Computed values

alpha-quartz SiO2 (space group No. 154), O-site P (P_O), net magnetization 1 μB (q = 0), 0 μB (q = -1) by DD-r2SCAN (remark: such values missed their lab check) -> reorganization energy in charge state 0, from the optimized geometry of charge state -1 1.03 eV, Huang–Rhys factor S for relaxation in charge state 0 from the geometry of charge state -1 19, effective harmonic phonon energy of the q = 0 potential energy curve in the 0/-1 configuration coordinate diagram 44 meV, reorganization energy in charge state -1, from the optimized geometry of charge state 0 1.03 eV, Huang–Rhys factor S for relaxation in charge state -1 from the geometry of charge state 0 18, effective harmonic phonon energy of the q = -1 potential energy curve in the 0/-1 configuration coordinate diagram 45 meV
monoclinic HfO2 (space group No. 14), O-site As (As_O), O sublattice position coordinated by 3 Hf atoms, mean separation 2.08 Å, total spin magnetization 0 μB (charge state +5), 1 μB (charge state +4), metastable state of the +4 defect by DD-r2SCAN (remark: it has rearranged away from the named sites; one charge is never the lowest (negative U); such values missed their lab check) -> reorganization energy in charge state +5, from the optimized geometry of charge state +4 2.45 eV, Huang–Rhys factor S for relaxation in charge state +5 from the geometry of charge state +4 59, effective harmonic phonon energy of the q = +5 potential energy curve in the +5/+4 configuration coordinate diagram 39 meV, reorganization energy in charge state +4, from the optimized geometry of charge state +5 1.19 eV, Huang–Rhys factor S for relaxation in charge state +4 from the geometry of charge state +5 55, effective harmonic phonon energy of the q = +4 potential energy curve in the +5/+4 configuration coordinate diagram 18 meV
β-Ga2O3, interstitial C (C_i), net magnetization 0 μB (q = +2), 1 μB (q = +1) by HISS (remark: one charge is never the lowest (negative U); from an extrapolated curve; such values missed their lab check) -> reorganization energy in charge state +1, from the optimized geometry of charge state +2 1.52 eV, Huang–Rhys factor S for relaxation in charge state +1 from the geometry of charge state +2 32
ordered Hf0.5Zr0.5O2 (space group No. 7), O monovacancy (V_O), O site, 2 Hf + 2 Zr neighbours at a mean 2.19 Å, net moment 1 μB at charge -1 and 0 μB at charge -2 by r²SCAN (remark: one charge would lose its carrier to a band; such values missed their lab check) -> reorganization energy in charge state -1, from the optimized geometry of charge state -2 0.68 eV, Huang–Rhys factor S for relaxation in charge state -1 from the geometry of charge state -2 17, effective harmonic phonon energy of the q = -1 potential energy curve in the -1/-2 configuration coordinate diagram 30 meV, effective harmonic phonon energy of the q = -2 potential energy curve in the -1/-2 configuration coordinate diagram 28 meV
wurtzite GaN (space group No. 186), interstitial Mo (Mo_i), net magnetization 3 μB (q = +3), 2 μB (q = +2) by r²SCAN (remark: such values missed their lab check) -> reorganization energy in charge state +3, from the optimized geometry of charge state +2 0.74 eV, Huang–Rhys factor S for relaxation in charge state +3 from the geometry of charge state +2 22, effective harmonic phonon energy of the q = +3 potential energy curve in the +3/+2 configuration coordinate diagram 30 meV, reorganization energy in charge state +2, from the optimized geometry of charge state +3 0.70 eV, Huang–Rhys factor S for relaxation in charge state +2 from the geometry of charge state +3 21, effective harmonic phonon energy of the q = +2 potential energy curve in the +3/+2 configuration coordinate diagram 29 meV
diamond cubic Si (space group Fd-3m), Se on Si's site next to Se on Si's site, net spin 1 μB at charge +1 and 0 μB at charge 0 by r²SCAN (remark: depends on the cell's size; such values missed their lab check) -> reorganization energy in charge state +1, from the optimized geometry of charge state 0 0.01 eV, Huang–Rhys factor S for relaxation in charge state +1 from the geometry of charge state 0 0.56, effective harmonic phonon energy of the q = +1 potential energy curve in the +1/0 configuration coordinate diagram 24 meV, reorganization energy in charge state 0, from the optimized geometry of charge state +1 0.01 eV, Huang–Rhys factor S for relaxation in charge state 0 from the geometry of charge state +1 0.54, effective harmonic phonon energy of the q = 0 potential energy curve in the +1/0 configuration coordinate diagram 23 meV
α-Al2O3 (space group No. 167), Al-site Ru (Ru_Al), net magnetization 1 μB (q = -4), 0 μB (q = -5) by DD-r2SCAN (remark: one charge is never the lowest (negative U); an unsure charge correction; such values missed their lab check) -> reorganization energy in charge state -4, from the optimized geometry of charge state -5 1.36 eV, Huang–Rhys factor S for relaxation in charge state -4 from the geometry of charge state -5 24, effective harmonic phonon energy of the q = -4 potential energy curve in the -4/-5 configuration coordinate diagram 46 meV, reorganization energy in charge state -5, from the optimized geometry of charge state -4 1.39 eV, Huang–Rhys factor S for relaxation in charge state -5 from the geometry of charge state -4 24, effective harmonic phonon energy of the q = -5 potential energy curve in the -4/-5 configuration coordinate diagram 48 meV
4H-SiC (space group No. 186), interstitial Rh (Rh_i), N↑ − N↓ equivalent to 2 μB at q = +1 and 1 μB at q = 0, higher-lying local minimum at q = +1 by r²SCAN (remark: a lower electronic state was found; such values missed their lab check) -> reorganization energy in charge state +1, from the optimized geometry of charge state 0 0.37 eV, Huang–Rhys factor S for relaxation in charge state +1 from the geometry of charge state 0 13, effective harmonic phonon energy of the q = +1 potential energy curve in the +1/0 configuration coordinate diagram 23 meV, reorganization energy in charge state 0, from the optimized geometry of charge state +1 0.60 eV, Huang–Rhys factor S for relaxation in charge state 0 from the geometry of charge state +1 13, effective harmonic phonon energy of the q = 0 potential energy curve in the +1/0 configuration coordinate diagram 41 meV
monoclinic ZrO2, Zr monovacancy (V_Zr), N↑ − N↓ equivalent to 0 μB at q = -2 and 1 μB at q = -3, higher-lying local minimum at q = -3 by r²SCAN (remark: one charge is never the lowest (negative U); from an extrapolated curve; such values missed their lab check) -> reorganization energy in charge state -2, from the optimized geometry of charge state -3 2.68 eV, reorganization energy in charge state -3, from the optimized geometry of charge state -2 3.76 eV
β-Si3N4 (space group No. 176), Si-site Hf (Hf_Si), net magnetization 1 μB (q = -1), 0 μB (q = -2) by DD-r2SCAN (remark: such values missed their lab check) -> reorganization energy in charge state -1, from the optimized geometry of charge state -2 1.67 eV, Huang–Rhys factor S for relaxation in charge state -1 from the geometry of charge state -2 32, effective harmonic phonon energy of the q = -1 potential energy curve in the -1/-2 configuration coordinate diagram 48 meV, reorganization energy in charge state -2, from the optimized geometry of charge state -1 1.28 eV, Huang–Rhys factor S for relaxation in charge state -2 from the geometry of charge state -1 22, effective harmonic phonon energy of the q = -2 potential energy curve in the -1/-2 configuration coordinate diagram 52 meV
cubic diamond (C), substitutional Sb atom (Sb_C), net magnetization 0 μB (q = +1), 1 μB (q = 0) by DD-r2SCAN (remark: such values missed their lab check) -> reorganization energy in charge state +1, from the optimized geometry of charge state 0 0.25 eV, Huang–Rhys factor S for relaxation in charge state +1 from the geometry of charge state 0 6.4, effective harmonic phonon energy of the q = +1 potential energy curve in the +1/0 configuration coordinate diagram 40 meV, reorganization energy in charge state 0, from the optimized geometry of charge state +1 0.10 eV, Huang–Rhys factor S for relaxation in charge state 0 from the geometry of charge state +1 3.2, effective harmonic phonon energy of the q = 0 potential energy curve in the +1/0 configuration coordinate diagram 31 meV
CuAu-I ordered In$_{0.5}$Ga$_{0.5}$As, Ga-site Tc, total spin moment of 1 μB in the +1 charge state and 0 μB in the 0 charge state by r²SCAN (remark: such values missed their lab check) -> reorganization energy in charge state +1, from the optimized geometry of charge state 0 0.06 eV, Huang–Rhys factor S for relaxation in charge state +1 from the geometry of charge state 0 3.0, effective harmonic phonon energy of the q = +1 potential energy curve in the +1/0 configuration coordinate diagram 18 meV, reorganization energy in charge state 0, from the optimized geometry of charge state +1 0.06 eV, Huang–Rhys factor S for relaxation in charge state 0 from the geometry of charge state +1 3.0, effective harmonic phonon energy of the q = 0 potential energy curve in the +1/0 configuration coordinate diagram 18 meV
zircon-type HfSiO4, Hf monovacancy (V_Hf), net magnetization 1 μB (q = -3), 0 μB (q = -4) by DD-r2SCAN (remark: one charge is never the lowest (negative U); such values missed their lab check) -> reorganization energy in charge state -3, from the optimized geometry of charge state -4 1.32 eV, Huang–Rhys factor S for relaxation in charge state -3 from the geometry of charge state -4 31, effective harmonic phonon energy of the q = -3 potential energy curve in the -3/-4 configuration coordinate diagram 36 meV, reorganization energy in charge state -4, from the optimized geometry of charge state -3 1.66 eV, Huang–Rhys factor S for relaxation in charge state -4 from the geometry of charge state -3 34, effective harmonic phonon energy of the q = -4 potential energy curve in the -3/-4 configuration coordinate diagram 44 meV
indium gallium zinc oxide (InGaZnO4) (space group No. 10), In monovacancy (V_In), ordered cation arrangement, at the In site with 6 O nearest neighbours, mean distance 2.19 Å, net magnetization 1 μB in charge state -2 and 0 μB in charge state -3 by DD-r2SCAN (remark: such values missed their lab check) -> reorganization energy in charge state -2, from the optimized geometry of charge state -3 1.17 eV, Huang–Rhys factor S for relaxation in charge state -2 from the geometry of charge state -3 37, effective harmonic phonon energy of the q = -2 potential energy curve in the -2/-3 configuration coordinate diagram 28 meV, reorganization energy in charge state -3, from the optimized geometry of charge state -2 1.30 eV, Huang–Rhys factor S for relaxation in charge state -3 from the geometry of charge state -2 35, effective harmonic phonon energy of the q = -3 potential energy curve in the -2/-3 configuration coordinate diagram 33 meV
wurtzite ZnO (space group No. 186), Zn-site Pd (Pd_Zn), net magnetization 2 μB (q = 0), 1 μB (q = -1) by HSE06 (remark: such values missed their lab check) -> reorganization energy in charge state 0, from the optimized geometry of charge state -1 1.12 eV, Huang–Rhys factor S for relaxation in charge state 0 from the geometry of charge state -1 41, effective harmonic phonon energy of the q = 0 potential energy curve in the 0/-1 configuration coordinate diagram 24 meV, effective harmonic phonon energy of the q = -1 potential energy curve in the 0/-1 configuration coordinate diagram 18 meV, free-to-bound emission linewidth at 0 K (hole capture in charge state -1) 0.40 eV
wurtzite AlN (space group No. 186), Al-site Zn (Zn_Al), net magnetization 1 μB (q = 0), 0 μB (q = -1) by r²SCAN (remark: such values missed their lab check) -> reorganization energy in charge state 0, from the optimized geometry of charge state -1 0.41 eV, Huang–Rhys factor S for relaxation in charge state 0 from the geometry of charge state -1 6.9, effective harmonic phonon energy of the q = 0 potential energy curve in the 0/-1 configuration coordinate diagram 41 meV, reorganization energy in charge state -1, from the optimized geometry of charge state 0 0.52 eV, Huang–Rhys factor S for relaxation in charge state -1 from the geometry of charge state 0 8.3, effective harmonic phonon energy of the q = -1 potential energy curve in the 0/-1 configuration coordinate diagram 49 meV
α-Ge, Ga-vacancy complex (V_Ge–Ga_Ge), net magnetization 1 μB (q = -2), 0 μB (q = -3) by DD-r2SCAN (remark: depends on the cell's size; such values missed their lab check) -> reorganization energy in charge state -2, from the optimized geometry of charge state -3 0.04 eV, Huang–Rhys factor S for relaxation in charge state -2 from the geometry of charge state -3 4.4, effective harmonic phonon energy of the q = -2 potential energy curve in the -2/-3 configuration coordinate diagram 10 meV, reorganization energy in charge state -3, from the optimized geometry of charge state -2 0.06 eV, Huang–Rhys factor S for relaxation in charge state -3 from the geometry of charge state -2 5.3, effective harmonic phonon energy of the q = -3 potential energy curve in the -2/-3 configuration coordinate diagram 12 meV